Au7Ca3Pd2 (C2/m), (100)-oriented surface, 13.5 Å slab | HSE06 | E_vac − EF: 3.8 eV
AuScY2 (Imm2), (010)-oriented surface, 7.6 Å slab | MS-B86bl | density of states N(E) averaged over approximately EF ± 0.2 eV: 1.690 states/eV per atom
HgSeTe4Zn4 (Cm), (010)-oriented surface, 6.4 Å slab | HSE06 | ionization potential (IP): 5.8 eV
Ni3PdSe6 (R3), neutral Vac_Se center (site 2 of 2), 30-atom cell, μi = μi(pure element) | BEEF-vdW (remark: doubtful: it includes the strain energy of another functional's geometry) | ΔEf: 0.8 eV
AgMgZr (P4/nmm), (110)-oriented surface, 11.6 Å slab | r2SCAN+SOC | density of states N(E) averaged over approximately EF ± 0.2 eV: 0.714 states/eV per atom
θ-TaN (P-6m2), Ti substituting for Ta, 1 in 18 | PBEsol | density of states N(E) averaged over approximately EF ± 0.4 eV: 0.226 states/eV per atom
Ir3Rh (Pm-3m), (111) surface, 8.8 Å film | PET-MAD-S 1.6 (machine-learned potential) | surface energy per unit area: 2.4 J/m²
AgLaMgSi2 (I-4m2) | PET-OMAD-S (machine-learned potential) | C44: 44.75 GPa | Poisson's ratio (Hill): 0.273 | vL (polycrystal): 4.978 km/s | isotropic aggregate VS: 2.783 km/s | ΘD (elastic): 341.1 K